The (100) face of ordered CdSe₀.₈Te₀.₂ (I4̄) (14.6-Å-thick slab) was studied in hybrid DFT (HSE06), where its surface formation energy equals 0.59 J/m^2.